bixbyite In<sub>2</sub>O<sub>3</sub>, substitutional Mo impurity at the In site, charge +1, spin 1, on the In site with 6 O at a mean 2.19 Å, about C2 symmetry, nucleus: In with 6 O at 2.12 to 2.30 Å, 3.39 Å from the atom with the most spin, mean of 2 alike by DD-PBE0 on HSE06 geometries (remark: the isotropic part lacks core polarization) -> ¹¹⁵In isotropic hyperfine constant 76.8 MHz, axial hyperfine parameter b for indium-115 (with A∥ = a + 2b) 1.31 MHz